DFT results

a free-standing (-111) film of 6 cation layers cut from monoclinic (P21/c) HfO2, bare, doped with 1 La for Hf and 1 F for O per 44 Å² cell, dopants in the outermost cation layer; r²SCAN+rVV10 (remark: this method missed its lab check); ΔE$_{seg}$ referenced to the film's central layers (negative if exothermic): -2.795 eV per La
free-standing Hf$_{0.5}$Zr$_{0.5}$O$_2$ slab (parent phase: polar orthorhombic Pca21, orientation: (001), cation layers: 6), polar axis c, Hf and Zr in alternate planes, 1×2 cell, with 2 × (OH⁻ added on the positive face and H⁺ added on the negative face), doped with 1 La for Hf and 1 interstitial H per 53 Å² cell, dopants in the outermost cation layer at the polarization's negative face; one-shot HSE06 on r²SCAN+rVV10 orbitals and geometries (remark: the same calculation in r2SCAN+rVV10 missed its lab check; includes a lasting rearrangement of the host with the dopants in the middle); ΔE$_{seg}$ referenced to the film's central layers (negative if exothermic): -2.211 eV per La